Calculated properties

formula; space group; system; theory; volume [Å3/atom]
orthorhombic Ag3Al4Cu3La2; Amm2; -0.8% axial strain in the [010] direction; r²SCAN; 18.5